DFT results

| formula | space group | system | functional | mean distance to the nearest neighbour [Å] | distance between the film's outermost nuclei [Å] | shortest distance between two atoms [Å] |
|---|---|---|---|---|---|---|
| LuTiN2 | P4/mmm, no. 123 | (110) facet, slab thickness = 4.5 Å | GGA-PBEsol | 2.089 | 2.422 | 1.950 |